Computed values

Task: estimate the DFT-r2SCAN result for scheelite-type calcium chromate (T = 300 K).
Answer: third-order anharmonic force in classically sampled thermal configurations as a percent of the harmonic force 14, percent 4-phonon contribution to τ⁻¹ of heat-carrying phonons 11 and percentage contribution of tunneling to thermal conductivity 12

Task: estimate the DFT-r2SCAN result for KH2PO3S (Cm) (at 300 K).
Answer: third-order anharmonic force in classically sampled thermal configurations as a percent of the harmonic force 17, percent 4-phonon contribution to τ⁻¹ of heat-carrying phonons 26 and percentage contribution of tunneling to thermal conductivity 21

Task: estimate the r²SCAN+U result for orthorhombic BaVOF4 (No. 43) (T = 300 K).
Answer: third-order anharmonic force in classically sampled thermal configurations as a percent of the harmonic force 17, percent 4-phonon contribution to τ⁻¹ of heat-carrying phonons 21 and percentage contribution of tunneling to thermal conductivity 41

Q: What does DFT-r2SCAN give for tetragonal ordered In0.5Al0.5P (No. 122) (T = 300 K)?
A: The third-order anharmonic force in classically sampled thermal configurations as a percent of the harmonic force is 16, the percent 4-phonon contribution to τ⁻¹ of heat-carrying phonons is 8 and the percentage contribution of tunneling to thermal conductivity is 1.

Q: What does DFT-r2SCAN give for triclinic Ba2WN3 (barium tungsten nitride) (No. 2) (T = 300 K)?
A: The third-order anharmonic force in classically sampled thermal configurations as a percent of the harmonic force is 16, the percent 4-phonon contribution to τ⁻¹ of heat-carrying phonons is 6 and the percentage contribution of tunneling to thermal conductivity is 7.

Q: What does DFT-r2SCAN give for B20 cobalt monosilicide (T = 300 K)?
A: The third-order anharmonic force in classically sampled thermal configurations as a percent of the harmonic force is 14, the percent 4-phonon contribution to τ⁻¹ of heat-carrying phonons is 4 and the percentage contribution of tunneling to thermal conductivity is 1.

Task: estimate the r²SCAN+rVV10 result for monoclinic PdSe2O5 (No. 15) (T = 300 K).
Answer: third-order anharmonic force in classically sampled thermal configurations as a percent of the harmonic force 15, percent 4-phonon contribution to τ⁻¹ of heat-carrying phonons 7 and percentage contribution of tunneling to thermal conductivity 5

Task: estimate the r²SCAN+rVV10 result for monoclinic ordered AuSe0.5S0.5 (No. 8) (T = 300 K).
Answer: third-order anharmonic force in classically sampled thermal configurations as a percent of the harmonic force 18, percent 4-phonon contribution to τ⁻¹ of heat-carrying phonons 13 and percentage contribution of tunneling to thermal conductivity 0.00

Task: estimate the DFT-r2SCAN result for monoclinic lanthanum magnesium titanate (No. 14) (T = 300 K).
Answer: third-order anharmonic force in classically sampled thermal configurations as a percent of the harmonic force 13, percent 4-phonon contribution to τ⁻¹ of heat-carrying phonons 6 and percentage contribution of tunneling to thermal conductivity 13

Q: What does DFT-r2SCAN give for α-Sr2Cu(BO3)2 (T = 600 K)?
A: The third-order anharmonic force in classically sampled thermal configurations as a percent of the harmonic force is 21, the percent 4-phonon contribution to τ⁻¹ of heat-carrying phonons is 18 and the percentage contribution of tunneling to thermal conductivity is 23.

Task: estimate the r²SCAN+rVV10 result for monoclinic SbP5 (No. 8) (T = 600 K).
Answer: third-order anharmonic force in classically sampled thermal configurations as a percent of the harmonic force 21, percent 4-phonon contribution to τ⁻¹ of heat-carrying phonons 18 and percentage contribution of tunneling to thermal conductivity 4

Q: What does DFT-r2SCAN give for trigonal Ag2ScAlO4 (silver scandium aluminum oxide) (No. 164) (T = 600 K)?
A: The third-order anharmonic force in classically sampled thermal configurations as a percent of the harmonic force is 23, the percent 4-phonon contribution to τ⁻¹ of heat-carrying phonons is 18 and the percentage contribution of tunneling to thermal conductivity is 5.

Q: What does DFT-r2SCAN give for hexagonal Sr3V2O3S4 (No. 173) (T = 600 K)?
A: The third-order anharmonic force in classically sampled thermal configurations as a percent of the harmonic force is 24, the percent 4-phonon contribution to τ⁻¹ of heat-carrying phonons is 18 and the percentage contribution of tunneling to thermal conductivity is 36.

Q: What does DFT-r2SCAN give for tetragonal ZnAl2GeN4 (No. 121) (T = 300 K)?
A: The third-order anharmonic force in classically sampled thermal configurations as a percent of the harmonic force is 13, the percent 4-phonon contribution to τ⁻¹ of heat-carrying phonons is 3 and the percentage contribution of tunneling to thermal conductivity is 0.00.

Task: estimate the r²SCAN+U result for orthorhombic Sr4CoTaO8 (strontium cobalt tantalum oxide) (No. 65) (T = 600 K).
Answer: third-order anharmonic force in classically sampled thermal configurations as a percent of the harmonic force 20, percent 4-phonon contribution to τ⁻¹ of heat-carrying phonons 14 and percentage contribution of tunneling to thermal conductivity 16

Task: estimate the DFT-r2SCAN result for Rb4ThO4 (C2/m) (at 300 K).
Answer: third-order anharmonic force in classically sampled thermal configurations as a percent of the harmonic force 21, percent 4-phonon contribution to τ⁻¹ of heat-carrying phonons 8 and percentage contribution of tunneling to thermal conductivity 7

Q: What does DFT-r2SCAN give for NaP4N7 (C2/c) (at 600 K)?
A: The third-order anharmonic force in classically sampled thermal configurations as a percent of the harmonic force is 15, the percent 4-phonon contribution to τ⁻¹ of heat-carrying phonons is 15 and the percentage contribution of tunneling to thermal conductivity is 10.

Q: What does DFT-r2SCAN give for orthorhombic Na3AlP2 (sodium aluminum phosphide) (No. 72) (T = 300 K)?
A: The third-order anharmonic force in classically sampled thermal configurations as a percent of the harmonic force is 22, the percent 4-phonon contribution to τ⁻¹ of heat-carrying phonons is 19 and the percentage contribution of tunneling to thermal conductivity is 22.

Q: What does DFT-r2SCAN give for monoclinic YSc3O6 (yttrium scandium oxide) (No. 11) (T = 600 K)?
A: The third-order anharmonic force in classically sampled thermal configurations as a percent of the harmonic force is 18, the percent 4-phonon contribution to τ⁻¹ of heat-carrying phonons is 8 and the percentage contribution of tunneling to thermal conductivity is 26.

Q: What does r²SCAN+rVV10 give for monoclinic vanadium(V) oxide (No. 12) (T = 600 K)?
A: The third-order anharmonic force in classically sampled thermal configurations as a percent of the harmonic force is 22, the percent 4-phonon contribution to τ⁻¹ of heat-carrying phonons is 20 and the percentage contribution of tunneling to thermal conductivity is 15.

Q: What does DFT-r2SCAN give for Ca3MgO4 (Cmmm) (at 300 K)?
A: The third-order anharmonic force in classically sampled thermal configurations as a percent of the harmonic force is 13, the percent 4-phonon contribution to τ⁻¹ of heat-carrying phonons is 24 and the percentage contribution of tunneling to thermal conductivity is 8.

Q: What does r²SCAN+U give for Ca3NiTiO6 (R-3c) (at 300 K)?
A: The third-order anharmonic force in classically sampled thermal configurations as a percent of the harmonic force is 15, the percent 4-phonon contribution to τ⁻¹ of heat-carrying phonons is 8 and the percentage contribution of tunneling to thermal conductivity is 33.

Task: estimate the DFT-r2SCAN result for spodiosite-type Ca2(AsO4)Cl (T = 600 K).
Answer: third-order anharmonic force in classically sampled thermal configurations as a percent of the harmonic force 23, percent 4-phonon contribution to τ⁻¹ of heat-carrying phonons 17 and percentage contribution of tunneling to thermal conductivity 41

Task: estimate the DFT-r2SCAN result for orthorhombic NdYbS3 (neodymium ytterbium sulfide) (No. 63) (T = 600 K).
Answer: third-order anharmonic force in classically sampled thermal configurations as a percent of the harmonic force 26, percent 4-phonon contribution to τ⁻¹ of heat-carrying phonons 20 and percentage contribution of tunneling to thermal conductivity 11

Task: estimate the DFT-r2SCAN result for orthorhombic zinc diselenite (No. 60) (T = 300 K).
Answer: third-order anharmonic force in classically sampled thermal configurations as a percent of the harmonic force 16, percent 4-phonon contribution to τ⁻¹ of heat-carrying phonons 10 and percentage contribution of tunneling to thermal conductivity 22

Q: What does DFT-r2SCAN give for cubic ordered Hf0.125Ti0.875N (No. 225) (T = 600 K)?
A: The third-order anharmonic force in classically sampled thermal configurations as a percent of the harmonic force is 20 and the percent 4-phonon contribution to τ⁻¹ of heat-carrying phonons is 17.

Task: estimate the r²SCAN+rVV10 result for HgGa4Sb4Te (R3m) (at 300 K).
Answer: third-order anharmonic force in classically sampled thermal configurations as a percent of the harmonic force 18, percent 4-phonon contribution to τ⁻¹ of heat-carrying phonons 25 and percentage contribution of tunneling to thermal conductivity 3

Task: estimate the r²SCAN+rVV10 result for rhombohedral GaCr3VTe8 (gallium chromium vanadium telluride) (No. 160) (T = 600 K).
Answer: third-order anharmonic force in classically sampled thermal configurations as a percent of the harmonic force 28, percent 4-phonon contribution to τ⁻¹ of heat-carrying phonons 25 and percentage contribution of tunneling to thermal conductivity 20

Q: What does DFT-r2SCAN give for Sr2YOsO6 (P21/c) (at 300 K)?
A: The third-order anharmonic force in classically sampled thermal configurations as a percent of the harmonic force is 15, the percent 4-phonon contribution to τ⁻¹ of heat-carrying phonons is 10 and the percentage contribution of tunneling to thermal conductivity is 10.

Q: What does r²SCAN+rVV10 give for trigonal SrMg2Sb2 (strontium magnesium antimonide) (No. 164) (T = 600 K)?
A: The third-order anharmonic force in classically sampled thermal configurations as a percent of the harmonic force is 28, the percent 4-phonon contribution to τ⁻¹ of heat-carrying phonons is 19 and the percentage contribution of tunneling to thermal conductivity is 3.

Task: estimate the DFT-r2SCAN result for monoclinic CdAl4O7 (cadmium aluminum oxide) (No. 15) (T = 300 K).
Answer: third-order anharmonic force in classically sampled thermal configurations as a percent of the harmonic force 14, percent 4-phonon contribution to τ⁻¹ of heat-carrying phonons 5 and percentage contribution of tunneling to thermal conductivity 7

Q: What does DFT-r2SCAN give for rhombohedral magnesium sulphide (No. 160) (T = 600 K)?
A: The third-order anharmonic force in classically sampled thermal configurations as a percent of the harmonic force is 29, the percent 4-phonon contribution to τ⁻¹ of heat-carrying phonons is 23 and the percentage contribution of tunneling to thermal conductivity is 3.